Within r2SCAN+rVV10, a single Na adatom on W(110) is found to have a d(ad–W), shortest, most stable site of 3.20 angstrom, an adsorption height at the most stable site, measured from the clean surface's topmost atom of 2.78 angstrom, a Bader charge in the most favourable adsorption site of 0.83 e and an absolute value of the Hirshfeld-projected spin moment on the adatom, most stable site of 0.00 μB.